Calculated properties

MS1 run on Cr2Pt4NiPd in I4/mmm finished: calculated band gap Eg = 0.0 eV
DFT (r2SCAN) run on Zr6In2N in Fm-3m, at the lattice parameters of Ti6In2N finished: calculated band gap Eg = 0.0 eV
DFT (LDA) run on TaSiP in P4/nmm finished: calculated band gap Eg = 0.0 eV
HLE17 run on InAlAsP in P-4m2 finished: calculated band gap Eg = 1.4 eV
DD-RSH-CAM run on Rb2PdH2 in I4/mmm finished: calculated band gap Eg = 2.4 eV
DFT (LDA) run on Ni4TiGe3 in Im-3m finished: calculated band gap Eg = 0.0 eV
DD-RSH-CAM run on In2S2Te in Cc finished: calculated band gap Eg = 2.5 eV
DFT (r2SCAN) run on BaSrCdAs2 in Cmc21, -2% (001) biaxial strain finished: calculated band gap Eg = 0.9 eV
DFT (LDA) run on TiAu2Ga in Fm-3m finished: calculated band gap Eg = 0.0 eV
HISS run on Pb2BiSbSe5 in Cm finished: calculated band gap Eg = 1.2 eV
r2SCAN+rVV10 run on half-Heusler HfIrSb in F-43m finished: calculated band gap Eg = 1.4 eV
hybrid DFT (HSE06) run on MgSnSb2 in I-42d finished: calculated band gap Eg = 0.9 eV
DFT-PBEsol run on 3C-GeC finished: calculated band gap Eg = 1.5 eV
optB88-vdW run on HfTiLi in P4/nmm finished: calculated band gap Eg = 0.0 eV
HSE06+D3(BJ) run on SnPtS3Te in P3m1 finished: calculated band gap Eg = 0.3 eV
rev-vdW-DF2 run on PbSH2 in Cm finished: calculated band gap Eg = 1.7 eV